monoclinic Er3LaS6 [P21/m, no. 11] | DFT (r2SCAN) | bulk modulus K 78 GPa
V3W3Mo2 [Immm] | DFT (r2SCAN) | bulk modulus K 263 GPa
triclinic C3H10BaNO9P3 [P-1, no. 2] | r²SCAN+rVV10 | bulk modulus K 40 GPa
ScRuPdZn [Pmmm] | DFT (r2SCAN) | bulk modulus K 158 GPa
Mn2TaAl [P4/mmm] | DFT (r2SCAN) | bulk modulus K 136 GPa
cubic IrMgScSn [F-43m, no. 216] | DFT (r2SCAN) | bulk modulus K 128 GPa
hexagonal La4MgO13Si3 [P63, no. 173] | DFT (r2SCAN) | bulk modulus K 126 GPa
HfNiZn11 [C2/m] | DFT (r2SCAN) | bulk modulus K 115 GPa
SrCaGe2N4 [I-4] | DFT (r2SCAN) | bulk modulus K 123 GPa
ZrTiTe4 [C2/m] | r²SCAN+rVV10 | bulk modulus K 29 GPa
tetragonal Cu3Ni [P4/mmm, no. 123] | DFT (r2SCAN) | bulk modulus K 180 GPa
rhombohedral FeO2Pt [R-3m, no. 166] | r²SCAN+U | bulk modulus K 200 GPa
Cu2HgSiSe4 [Pmn21] | DFT (r2SCAN) | bulk modulus K 66 GPa
orthorhombic FMg2Sb5Sr5 [Cmcm, no. 63] | r²SCAN+rVV10 | bulk modulus K 41 GPa
Ba3Ga4Al4 [Immm] | DFT (r2SCAN) | bulk modulus K 46 GPa
rhombohedral AlLa4MgZn2 [R-3m, no. 166] | DFT (r2SCAN) | bulk modulus K 43 GPa